First-principles data

Q: What does rev-vdW-DF2 give for the band of the antisymmetric Si-H stretch of SiH2 bonded to Cl and Si (one mode per cell) at the reacting site after the step SiH2Cl2(g) → SiH2Cl* + Cl* (at the two atoms of one dimer (bare Si and bare Si)) on otherwise H-covered Si(001)-2×1 (2.4 nm² cell) (remark: not checked against measurements; the product may have lower forms)?
A: The infrared intensity (per cell, field normal to the surface) is 3.1 km/mol.

Task: estimate the r²SCAN result for an O atom (bonded to 1 In and 2 Ga; 2.72 Å from the defect) at interstitial H (charge -1; as H on metal; nearest metals Ga at 1.6 Å, Zn at 1.7 Å, Ga at 3.1 Å, Ga at 3.1 Å and Ga at 3.1 Å) in amorphous InGaZnO4 of low density (5.53 g/cm³) (remark: not checked against measurements; a learned potential made the glass; usually not the lowest form at this charge; without the cell's charged background, about 0.2 eV higher per unit of positive charge; with the core hole its sign may differ).
Answer: initial-state O 1s binding-energy shift (relative to its element's mean in the defect-free film) -0.24 eV and initial-state O 1s binding-energy shift (relative to the same atom without the defect) 0.10 eV

Q: What does B3LYP-D4/C-PCM with no outer waters give for [CoF(H₂O)₅]²⁺ dissolved in water (octahedral, singlet)?
A: The highest harmonic wavenumber is 3770 cm-1.

Q: What does RPBE-D3//r2SCAN+rVV10 give for XeF₂ adsorbed on the α-quartz SiO₂ (0001) surface (9.7 geminal silanols nm⁻²) (coverage 0.70 per nm², intact) (remark: the same calculation in r2SCAN+rVV10 missed its lab check)?
A: The adsorption energy (negative if bound) is -0.23 eV.

Q: What does HSE give for a hafnium vacancy in m-HfO₂ (net spin 1 μB at charge -1 and 0 μB at charge -2, in a metastable form at charge -2) (remark: one charge is never the lowest (negative U))?
A: The mass-weighted displacement ΔQ between the charge states (-1/-2) is 5.45 amu^½ Å and the largest displacement of an atom between the charge states (-1/-2) is 0.84 Å.

Q: What does r2SCAN with HSE06 band edges give for B on Hf's site in HfZrO4 [Cmmm] (with chemical potentials relative to the elements of 0 eV for B and 0 eV for Hf) (remark: not checked against measurements)?
A: The formation energy with Fermi level at valence band top (charge +3) is 5.39 eV, the formation energy with Fermi level at valence band top (charge +2) is 6.24 eV, the formation energy with Fermi level at valence band top (charge -1) is 8.96 eV and the formation energy with Fermi level in mid gap is 6.31 eV.

Q: What does harmonic transition-state theory on r2SCAN+rVV10//rev-vdW-DF2 give for the elementary step Ti(NH₃)Br₄* → TiBr₄* + NH₃* on TiN(100) with mixed N/Ti termination (remark: the same calculation in rev-vdW-DF2 missed its lab check on barriers; only an estimate, as no saddle converged)?
A: The log10 of the forward rate constant in s⁻¹ (200 °C) is 4.7, the log10 of the forward rate constant in s⁻¹ (300 °C) is 6.4 and the log10 of the forward rate constant in s⁻¹ (400 °C) is 7.7.

Q: What does optB88-vdW//rev-vdW-DF2 give for Mo(C₂H₅)F₂_ads on molybdenum (110) (remark: the same calculation in rev-vdW-DF2 missed its lab check)?
A: The formation energy (against Mo(s), CH4(g), HF(g) and H2(g)) is -1.03 eV.

Q: What does r2SCAN+rVV10 give for Mo(C6H6)2 adsorbed on amorphous Al₂O₃ with 7.2 OH/nm² (1.11 nm² cell) (remark: one patch of a glass that a learned potential made; the slab has a lower form)?
A: The change in the cell's dipole moment on adsorption (positive if its positive end points outward) is 0.18 e Å, the zero-point correction to the adsorption energy is 0.04 eV and the harmonic entropy of adsorption (250 °C, 1 bar) is -163 J/(mol K).

Q: What does optB88-vdW//r2SCAN+rVV10 give for H2O adsorbed on a full inhibitor layer of acetic acid (bound by AcOH + OH* → C2H3O2* + H2O; 4.5 per nm²) on hydroxylated monoclinic ZrO2(-111), with 4.5 bridging OH per nm² (1.33 nm² cell) (remark: r2SCAN+rVV10 missed its lab check on layers' densities and losses)?
A: The molecular adsorption energy (negative if bound) is -1.17 eV.

Task: estimate the r2SCAN-D4//PBE0-D3(BJ) result for the gas-phase reaction NiCl2(NH2Me) → NiCl2 + MeNH2 (remark: this method missed its lab check).
Answer: bond dissociation enthalpy at 298 K 131.8 kJ/mol

Q: What does optB88-vdW//r2SCAN+rVV10 give for the reaction [C2H3O2]* + MoCl5 → Cl* + [C2H3O2]MoCl4 at a full inhibitor layer of acetic acid (bound by AcOH + NH2* → C2H3O2* + NH3; 4.3 per nm²), less one molecule per cell, on amorphous Si₃N₄ with 4.3 NH₂ and 4.3 NH per 100 Å² of surface (1.16 nm² cell) (remark: not checked against measurements; its edge-sharing tetrahedra may be unusually reactive; one patch of a glass that a learned potential made; the slab has a lower form)?
A: The transition-state energy (relative to the separated reactants) is 0.71 eV, the activation barrier (from the adsorbed state) is 2.11 eV and the reaction energy (from the separated reactants to the separated products) is -0.05 eV.

Q: What does r2SCAN+rVV10 give for one Pt adatom on free-standing monolayer h-BN with a four-atom hole (one N and its three neighbours) whose 6 rim atoms each carry one H (where it lands)?
A: The Bader charge of Pt is -0.14 e, the Hirshfeld moment of Pt is 0.00 μB, the net spin moment is 0 μB and the shortest Pt-N distance is 1.98 Å.

Q: What does r²SCAN give for a free-standing 0.57 nm diameter [010] nanowire of orthorhombic TiSi₂ [#70] (with a the shortest axis and c the longest, 15 atoms per repeat, as Ti5Si10) (remark: this method missed its lab check on elements' work functions; partly reconstructed from the ideal cut; counted from a Fermi level inside its gap)?
A: The work function is 4.47 eV.

Q: What does HSE give for a complex of oxygen at an interstitial site and oxygen at an interstitial site in 4H-SiC [#186] (4H polytype, charge +1, spin 1/2, about Cs symmetry, nucleus: O with 1 C at 1.42 Å and 1 Si at 1.58 Å, part of the defect, 2.27 Å from the atom with the most spin) (remark: this charge is never the stable one)?
A: The net p spin on the atom (in its PAW sphere) is 0.023 electrons.

Q: What does RPBE give for a 6-atom Ag cluster on the bare TiC(100) surface (lowest form found, unreacted with the surface) (remark: the same calculation in r2SCAN+rVV10 missed its lab check)?
A: The binding energy per atom against isolated adatoms (positive if bound) is 0.53 eV, the energy to detach one atom as an isolated adatom is 0.76 eV, the energy per atom relative to the bulk metal is 0.47 eV, the binding energy per atom against free atoms (positive if bound) is 1.55 eV, the energy to split into adsorbed clusters of 4 and 2 atoms is 0.88 eV and the energy to split into adsorbed clusters of 3 and 3 atoms is 0.15 eV.

Q: What does PBE0-D4//rev-vdW-DF2 give for solid Nb(NtBu)(NMe2)3 (molecular crystal, space group R-3, 2 formula units per primitive cell, an ordered model of a disordered crystal) (remark: the same calculation in rev-vdW-DF2 missed its lab check on differences between like compounds; melting and decomposition are ignored; this method overstates metal-organics' vapor pressures, on average over tenfold)?
A: The log10 of the vapor pressure in Pa (25 °C) is 2.2, the log10 of the vapor pressure in Pa (75 °C) is 4.2, the log10 of the vapor pressure in Pa (125 °C) is 5.7 and the sublimation temperature at a vapor pressure of 1 Torr is 297 K.

Q: What does vdW-DF2 give for HfCp2Me2 adsorbed on Ru(0001), with a full layer of H in fcc hollows (coverage 0.99 per nm², intact) (remark: not checked against measurements)?
A: The adsorption energy (negative if bound) is -0.59 eV.

Q: What does LAK on r2SCAN geometries give for a Zn atom (with a share of the trapped electrons; neighbours O at 1.92 and 1.93 Å; nearest metal Zn at 2.44 Å; 4.16 Å from the defect) at interstitial H (charge -1; as a hydroxyl; nearest metals Ga at 2.4 Å, Zn at 2.4 Å, Zn at 2.7 Å, Zn at 3.1 Å and Zn at 3.2 Å) in amorphous ternary oxide containing gallium and zinc in a mole ratio of 1 to 1 (remark: such values missed their lab check; a learned potential made the glass; metals trap two of the electrons, and in HSE06 such forms are almost never as stable as charge +1; includes a lasting rearrangement of the glass)?
A: The quadrupole coupling C_Q of ⁶⁷Zn is 40.8 MHz and the field-gradient asymmetry η is 0.10.

Task: estimate the r2SCAN+rVV10 result for polar Pca2₁ HfO₂ containing Bi on 6.25% of cation sites together with compensating O-site vacancies on 1.56% of O sites (stress-free, one quasi-random Hf30Bi2O63 cell, uniform polarization reversal with oxygen crossing the cation planes, through Pbcm) (remark: not checked against measurements).
Answer: switching barrier 158.7 meV per formula unit, energy of the reversed state relative to the start, with the dopants left in place 1.6 meV per formula unit and spontaneous polarization (half the charge switched along c) 67.6 μC/cm²

Q: What does r2SCAN-D4//ωB97X-D3(BJ) give for dissociative electron ionisation of isolated CoCl(CO)₂ (products: CoCl(CO), CO⁺, 2 e⁻) (remark: not checked against measurements)?
A: The thermochemical threshold energy at 0 K is 15.09 eV.

Task: estimate the RPBE result for near-interface regular Al–O bond, a-Al₂O₃ on a-InGaZn₄O₇ (1.3 Å into the amorphous Al2O3 from interface 2, total charge 0, reaction: among the atoms of Al-O + HF, a step that breaks Ga-O, In-O, Zn-F, Zn-O, O-Al, O-H, Al-O and Al-O and forms In-O, Zn-O, O-Al, O-H, O-Al, Al-O, Al-F and Al-F) (remark: one path at one site in one model; not checked against measurements).
Answer: energy of the initial state relative to the neutral site alone and HF in the gas 0.90 eV and energy of the final state relative to the neutral site alone and HF in the gas 0.97 eV

Q: What does r²SCAN give for a complex of substitutional nitrogen and oxygen at an interstitial site in diamond-cubic Ge (at the measured lattice, charge -1) (remark: such values missed their lab check; one k-point can split like atoms by about 0.3 eV)?
A: The initial-state Ge 2p binding-energy shift from the perfect crystal (one atom 3.4 Å from the defect's centre) is -0.02 eV, the initial-state Ge 2p binding-energy shift from the perfect crystal (one atom 3.5 Å from the defect's centre) is -0.07 eV, the initial-state Ge 2p binding-energy shift from the perfect crystal (one atom 3.7 Å from the defect's centre) is -0.27 eV, the initial-state Ge 2p binding-energy shift from the perfect crystal (one atom 3.9 Å from the defect's centre) is -0.36 eV, the initial-state Ge 2p binding-energy shift from the perfect crystal (one atom 4.1 Å from the defect's centre) is -0.46 eV and the initial-state Ge 2p binding-energy shift from the perfect crystal (one atom 4.3 Å from the defect's centre) is -0.36 eV.

Q: What does HSE06-D3(BJ)//r2SCAN+rVV10 give for the reaction Zn(acnac)2* + 2 H* (on O) → Zn vacancy holding 2 H + Zn(acnac)2(g) (acnac = 4-iminopent-2-en-2-olate) at a top Zn atom (originally bonded to 3 O) on bare wurtzite ZnO(10-10) (1.34 nm² cell) (remark: not checked against measurements; a state may be metastable; crowded by its periodic images)?
A: The desorption energy of the etch product is 3.39 eV.